DFT results

- Zr4MoBeSi2 in I4/mcm: r2SCAN meta-GGA maximum local magnetic moment 0.13 Bohr magnetons, magnetic polarization J 0.07 T, Fermi-level spin polarization magnitude 1 %, energy of the lowest non-ferromagnetic order relative to the ferromagnetic state 4 meV per magnetic atom
- PdSeS in Cm: r2SCAN+rVV10 volumetric mass density 6.21 g/cc, energy relative to the most stable decomposition products 50 meV atom⁻¹, E_coh per atom 3.69 eV per atom, electronic density of states at the Fermi level N(EF) 0.08 per eV per atom
- Na3SbS3 in R3m: DFT (PBE) magnetic moment per atom 0.00 Bohr magnetons per atom
- Ag2MnSnSe4 in Pmn21: DFT (PBE) maximum local magnetic moment 4.05 Bohr magnetons, magnetic polarization J 0.00 T, energy of the lowest non-ferromagnetic order relative to the ferromagnetic state -24 meV per magnetic atom